r2SCAN gives an O atom (bonded to 3 In and 1 Zn; 3.29 Å from the defect) at an O vacancy holding two H (charge +2; as one H on metal and a hydroxyl; the missing O was bonded to 3 Ga; nearest metals Ga at 1.6 Å, Ga at 2.1 Å, Ga at 2.7 Å, Ga at 2.9 Å and In at 3.4 Å) in a-InGaZnO4 (cooling rate 3 K/ps) (remark: such values missed their lab check; a learned potential made the glass; includes a lasting rearrangement of the glass) an electric quadrupole coupling constant C_Q of the O-17 nucleus of -1.85 MHz and an asymmetry ηQ of the quadrupole coupling tensor of 0.83.